Simulation summary

At the OFR2 level, a neutral Pt interstitial in BaPt2Al2 in P4/nmm (30-atom cell) shows a near-Fermi-level density of states (DOS, window half-width ≈ 0.4 eV) of 0.506 states/eV per atom. According to PBEsol, ZrTiNbSb in I4/mmm has a near-Fermi-level density of states (DOS, window half-width ≈ 0.4 eV) of 0.746 states/eV per atom, a Voigt–Reuss–Hill shear modulus of 64.60 GPa, a VRH Young's modulus of 166.7 GPa, a maximum zone-centre vibrational frequency of the computational cell of 235.9 1/cm, an alloy formation enthalpy from the P4/mmm parent compounds Ti2NbSb and Zr2NbSb of 32.77 meV atom⁻¹ and an isotropic Poisson ratio (VRH) of 0.290. At the LDA level, Ni4Al2Si5Ge in P1 shows a near-Fermi-level density of states (DOS, window half-width ≈ 0.4 eV) of 0.218 states/eV per atom. At the PBEsol level, Ti3Nb3C2As2 in Cm shows a near-Fermi-level density of states (DOS, window half-width ≈ 0.4 eV) of 0.483 states/eV per atom and an alloy formation enthalpy from the Cmcm parent compounds Nb3CAs and Ti3CAs of -12.04 meV atom⁻¹. At the PBEsol level, Fe3Co2Pt4 in C2/m shows a near-Fermi-level density of states (DOS, window half-width ≈ 0.4 eV) of 0.921 states/eV per atom, a DOS spin polarization near E_F of -42.90 % and a highest spin moment of any atom of 2.959 μ_B. At the PBEsol level, the neutral point defect Nb_Pd (site 5 of 5) in NbPd14Al in P4/mmm (32-atom cell) shows a near-Fermi-level density of states (DOS, window half-width ≈ 0.4 eV) of 0.778 states/eV per atom. According to PBEsol, Pb substituting for Y in YVO3 in Pnma (1 in 8) has a near-Fermi-level density of states (DOS, window half-width ≈ 0.4 eV) of 0.473 states/eV per atom, a DOS spin polarization near E_F of 96.12 %, a total magnetization of the cell of 15 μ_B and a highest spin moment of any atom of 1.356 μ_B. According to HLE17, a neutral Ni vacancy in TiNiSi in P-62m (27-atom cell) has a near-Fermi-level density of states (DOS, window half-width ≈ 0.4 eV) of 0.767 states/eV per atom. At the PBEsol level, Al substituting for Zn in FeIr2Zn in P4/mmm (1 in 8) shows a near-Fermi-level density of states (DOS, window half-width ≈ 0.4 eV) of 0.888 states/eV per atom, a DOS spin polarization near E_F of 0.68 %, a total magnetization of the cell of 0.488 μ_B and a highest spin moment of any atom of 2.380 μ_B. At the r2SCAN+SOC level, the neutral point defect H_i in TiNbMo6 in Amm2 (32-atom cell) shows a near-Fermi-level density of states (DOS, window half-width ≈ 0.4 eV) of 0.570 states/eV per atom. At the PBEsol level, a neutral Mg vacancy (10-fold site) in Mg10LaPd2 in P-1 (26-atom cell) (remark: doubtful: it relaxed to a cell whose proportions differ from the given one's by over 8%) shows a near-Fermi-level density of states (DOS, window half-width ≈ 0.4 eV) of 0.553 states/eV per atom. At the optB88-vdW level, a neutral Pt-on-Ga antisite in Rh6PtGa in C2/m (32-atom cell) shows a near-Fermi-level density of states (DOS, window half-width ≈ 0.4 eV) of 1.293 states/eV per atom. At the PBEsol level, MnAu12Ag3 in P4/mmm (remark: doubtful) shows a near-Fermi-level density of states (DOS, window half-width ≈ 0.4 eV) of 0.346 states/eV per atom. At the v2-sregTM level, W2RuCuAl4 in Pmm2 shows a near-Fermi-level density of states (DOS, window half-width ≈ 0.4 eV) of 0.519 states/eV per atom. According to r²SCAN, the neutral point defect Ta_Cu in Ta3Cu in Pm-3n (32-atom cell) has a near-Fermi-level density of states (DOS, window half-width ≈ 0.4 eV) of 0.950 states/eV per atom. At the rVV10 level, a neutral S vacancy (next to 3 Pt) in IrPt2S6 in C2/m (27-atom cell) shows a near-Fermi-level density of states (DOS, window half-width ≈ 0.4 eV) of 0.455 states/eV per atom.